First-principles data

Ga2GeSe (I-42d); r2SCAN+rVV10; formation energy -0.34 eV/atom
Pd5Te2 (010) (C2/m); r2SCAN+rVV10; surface energy 0.96 J/m2
YHf3N4 (P63/mmc); r2SCAN; net magnetic moment 0.00 μB/atom
Ru5Ir (P-62m); r2SCAN+rVV10, for the best-conducting or the mean polarisation; energy of the lowest plasmon for the best-conducting or the mean polarisation 10.33 eV